DFT results

| Compound | Symmetry | System | Theory | Remark | Formation energy of a close antisite pair [eV] |
|---|---|---|---|---|---|
| Cu₂HfIn | Fm3̄m | copper–indium anti-site defect pair, charge: 0 | DFT-r2SCAN | - | 1.55 |
| NiScAlO₄ | Imma | nickel–scandium anti-site defect pair, charge: 0 | r2SCAN+U | - | 0.12 |
| chalcopyrite ZnSiAs2 | I-42d | Si and Zn on each other's sites, charge: 0 | DFT-r2SCAN | - | 1.16 |
| BaP2O6 | P212121 | O and P on each other's sites, charge: 0 | DFT-r2SCAN | ends as another defect, in which an exchanged atom lies far from the site that it was given | 7.20 |
| mullite-type YMn₂O₅ | - | manganese–yttrium anti-site defect pair, charge: 0 | r2SCAN+U | - | 3.36 |
| Cd₂TeSe | P4̄m2 | cadmium–tellurium anti-site defect pair, charge: 0 | r2SCAN+rVV10 | ends as another defect, in which an exchanged atom lies far from the site that it was given | 3.55 |
| Ga₄Al₅ | Cmmm | aluminum–gallium anti-site defect pair, charge: 0 | DFT-r2SCAN | - | -0.03 |
| Ag₃In₂(PO₄)₃ | C2/c | silver–indium anti-site defect pair, charge: 0 | DFT-r2SCAN | - | 0.64 |
| SrYBS₄ | P2₁/m | strontium–yttrium anti-site defect pair, charge: 0 | DFT-r2SCAN | Another defect let the crystal relax to a form that is 3 meV per atom lower, so the crystal is unstable at 0 K, and these numbers are for the undistorted form | 1.17 |
| Ba₂Nb₅O₉ | P4/mmm | barium–niobium anti-site defect pair, charge: 0 | DFT-r2SCAN | - | 7.74 |
| Cd₄Te₃Se | P4̄3m | cadmium–tellurium anti-site defect pair, charge: 0 | r2SCAN+rVV10 | ends as another defect, in which an exchanged atom lies far from the site that it was given | 4.13 |
| Zr₂Ni₂In | P4/mbm | indium–nickel anti-site defect pair, charge: 0 | DFT-r2SCAN | - | 2.10 |
| VCoB3 | Cmcm | Co and V on each other's sites, charge: 0 | DFT-r2SCAN | - | 2.82 |
| Sr₃ScRhO₆ | R3̄c | rhodium–scandium anti-site defect pair, charge: 0 | DFT-r2SCAN | - | 2.14 |
| orthorhombic nickel monosilicide | Pnma | nickel–silicon anti-site defect pair, charge: 0 | DFT-r2SCAN | - | 2.69 |
| cubic CuIr₂S₄ | - | copper–iridium anti-site defect pair, charge: 0 | DFT-r2SCAN | - | 1.93 |